| formula | theory | remark | result |
|---|---|---|---|
| CH2CCHC(a) → CHCCHC(a) + H(a) on the Rh(111) facet | harmonic transition-state theory on optB88-vdW//rev-vdW-DF2 | the same calculation in rev-vdW-DF2 missed its lab check on barriers | log10 of the forward rate coefficient in s⁻¹ at 200 °C 5.4; log10 of the forward rate coefficient in s⁻¹ at 300 °C 6.8; log10 of the forward rate coefficient in s⁻¹ at 400 °C 7.8; 300 °C reverse rate constant per site at unit coverages, log10(k/s⁻¹) 6.6 |
| the reaction Ta(HCl)(NH)* → Ta(NH)* + HCl* on N-terminated ε-TaN(10-11) | harmonic transition-state theory on RPBE//rev-vdW-DF2 | a lower path, on which other bonds change too, may exist; a reactant or product has no intact minimum; further bonds break past the saddle | log10 of the forward rate coefficient in s⁻¹ at 200 °C 8.1; log10 of the forward rate coefficient in s⁻¹ at 300 °C 9.0; log10 of the forward rate coefficient in s⁻¹ at 400 °C 9.6 |
| SiCl2CH3(a) → SiClCH3(a) + Cl(a) on the Mo(110) facet | harmonic transition-state theory on rev-vdW-DF2 | this method missed its lab check on barriers; further bonds break past the saddle | log10 of the forward rate coefficient in s⁻¹ at 200 °C 13.0; log10 of the forward rate coefficient in s⁻¹ at 300 °C 13.0; log10 of the forward rate coefficient in s⁻¹ at 400 °C 12.9; 300 °C reverse rate constant per site at unit coverages, log10(k/s⁻¹) 8.8 |
| scission of CHOH* into COH* and H* on γ-TiAl(110) terminated by Al | harmonic transition-state theory on r2SCAN+rVV10//rev-vdW-DF2 | the same calculation in rev-vdW-DF2 missed its lab check on barriers; the slab's lower magnetic state isn't used | log10 of the forward rate coefficient in s⁻¹ at 200 °C 11.1; log10 of the forward rate coefficient in s⁻¹ at 300 °C 11.5; log10 of the forward rate coefficient in s⁻¹ at 400 °C 11.7; 300 °C reverse rate constant per site at unit coverages, log10(k/s⁻¹) 5.3 |